Sr₁₂Mn₆O₂₃ [P1̄, no. 2]; r²SCAN+U; electron band mass: 0.59 m_e
Ba₃CeTh₂P₆ [C2/m, no. 12]; r²SCAN+rVV10; electron band mass: 0.99 m_e
BaLaAgTe₂Se [Cmcm, no. 63]; r²SCAN+rVV10; electron band mass: 0.61 m_e
Ag₄HfSe₄ [I4̄2m, no. 121]; r²SCAN+rVV10; electron band mass: 0.28 m_e
RbSn [I4₁/acd, no. 142]; r²SCAN; electron band mass: 0.52 m_e
Fr2SCl6 [Fm-3m]; r²SCAN+rVV10; electron band mass: 0.73 m_e
RbAsF4 [P21]; r²SCAN; electron band mass: 1.80 m_e
sodium ozonide (NaO₃) [Imm2, no. 44]; r²SCAN; electron band mass: 14.00 m_e
CsK₂CdH₅ [I4/mcm, no. 140]; r²SCAN; electron band mass: 0.60 m_e
Rb₂CdZn₂S₄ [C2/m, no. 12]; r²SCAN+rVV10; electron band mass: 0.27 m_e
sulvanite-type Cu3TaSe4 [P-43m]; r²SCAN; electron band mass: 1.10 m_e
Mg(SH)Cl [P6₃mc, no. 186]; r²SCAN+rVV10; electron band mass: 0.44 m_e
Cd₃Al₂Si₃O₁₂ garnet; r²SCAN; electron band mass: 0.38 m_e
K2FeSe2 [Ibam]; r²SCAN+rVV10; electron band mass: 2.90 m_e
RbNp₂F₇ [Cmmm, no. 65]; r²SCAN; electron band mass: 0.65 m_e
K₂InGaO₄ [I4̄, no. 82]; r²SCAN; electron band mass: 0.40 m_e
Cs₂TmNpSe₄ [P2/m, no. 10]; r²SCAN+rVV10; electron band mass: 0.43 m_e
Rb₂MgZnP₂ [Ibam, no. 72]; r²SCAN+rVV10; electron band mass: 0.36 m_e
Cr3RhS6 [R-3]; r²SCAN; electron band mass: 0.39 m_e
LiCuU₂O₂Se₂ [P4̄m2, no. 115]; r²SCAN; electron band mass: 0.79 m_e
C₁₀H₁₅NO₃ [P2₁, no. 4]; r²SCAN+rVV10; electron band mass: 6.00 m_e
C13H8O3S [C2/c]; r²SCAN+rVV10; electron band mass: 2.90 m_e
KBa₄U₃O₁₂ [Im3̄m, no. 229]; r²SCAN+U; electron band mass: 8.10 m_e
K₄PtAs₂ [R3̄m, no. 166]; r²SCAN+rVV10; electron band mass: 1.60 m_e